Computed values

monoclinic Ca2Rh2B (C2/c); r2SCAN; interband contribution to ε2 at 3 eV: 9.5; interband contribution to ε2 at 5 eV: 5.4
Zr2Ni3AgAl2 (P3m1); r2SCAN; interband contribution to ε2 at 3 eV: 17; interband contribution to ε2 at 5 eV: 8.9
tetragonal MnFeNi6 (P4/mmm); r2SCAN; interband contribution to ε2 at 0.5 eV: 12; interband contribution to ε2 at 0.75 eV: 24; interband contribution to ε2 at 1 eV: 18; interband contribution to ε2 at 1.25 eV: 29; interband contribution to ε2 at 1.5 eV: 36; interband contribution to ε2 at 2 eV: 29
orthorhombic Ta6Nb5W (Immm); r2SCAN; interband contribution to ε2 at 0.5 eV: 40; interband contribution to ε2 at 0.75 eV: 13; interband contribution to ε2 at 1 eV: 8.4; interband contribution to ε2 at 1.25 eV: 8.4; interband contribution to ε2 at 1.5 eV: 9.8; interband contribution to ε2 at 2 eV: 11